When Ga₄Se₅S (space group P1) is calculated with HSE06, the calculated energy gap is 2.18 eV. When Cs₃Ca₂MgBi₃ (space group Pmmn) is calculated with HSE06, the calculated energy gap is 1.41 eV. When Ag₅Pb₂O₆ (space group P3) is calculated with r2SCAN, the calculated energy gap is 0.00 eV. As measured, Ag5Pb2O6 (P-31m) has a band gap of 0 eV (a metal, no gap). We ran r2SCAN on ThMn₃Al₂ (space group P6/mmm) and found that its cell volume per atom is 18.3 Å³ per atom. We ran PBE on ZnSeO₃ (space group Pnma) and found that its heat of formation is -1.00 eV atom⁻¹. When ZnSeO3 (phase not stated) is measured, the formation enthalpy is -155.9 kcal/mol (298 K). When Ca2BeN2 (space group C2/m) is calculated with r²SCAN+rVV10, the cell volume per atom is 14.3 Å³ per atom. When chalcopyrite-type CuPN₂ is calculated with r2SCAN, the heat of formation is -0.27 eV atom⁻¹. When Rb₂CuFeF₆ (space group I4/mmm) is calculated with r²SCAN+U, the density ρ is 4.65 g/cm^3 and the ΔE vs. competing phases is 23 meV atom⁻¹.